Computed values

crystal & symmetry & functional & r2SCAN band gap with spin-orbit coupling [eV] \\
\hline
Na3BaSr2Bi3 & Amm2 & r2SCAN + spin-orbit coupling & 0.51 \\
Ba$_3$UN$_4$ & Fmm2, orthorhombic & r2SCAN + spin-orbit coupling & 0.70 \\